- Bi2Sr3BaO in Immm: PBEsol (remark: doubtful) mean electronic relative permittivity 10.62, long-wavelength refractive index (mean over directions) 3.259
- ordered In0.75Ga0.25N in R-3m: PBEsol calculated smallest direct gap 0.382 eV
- Ga2Au2SeTe3 in C2: HSE06 calculated smallest direct gap 0.243 eV
- Al6RuIrTi in P4mm: MS-PBEl volume 18 Å³ per atom
- Pb3HgSe2Te2 in R-3m: HSE03 volume 30 Å³ per atom
- MoS2 in R-3m, on the lattice of HfS2: rVV10 (remark: doubtful) lowest optical phonon at the zone centre (negative if imaginary) 172.1 cm⁻¹
- In2AlGaAs2PSb in Pm: M06-SX calculated band gap 0.5 eV
- Hg2Pb4Se5Te in P-3m1: MACE-MPA-0 (machine-learned potential) lowest optical phonon at the zone centre (negative if imaginary) -39.86 cm⁻¹
- In2TiCl6 in C2/m: rVV10 (remark: doubtful) mean electron mass 1.43 electron masses
- TaBiPbBaO6 in Cm: LDA calculated band gap 2.2 eV
- GaIn2N3 in P-3m1, +1.5% uniaxial strain along [0001]: GFN1-xTB (tight binding) volume 13 Å³ per atom
- RhAl3S6 in R-3, +1.6% uniaxial strain along [0001]: r2SCAN lowest optical phonon at the zone centre (negative if imaginary) 154.8 cm⁻¹, mean electronic relative permittivity 9.621, long-wavelength refractive index (mean over directions) 3.102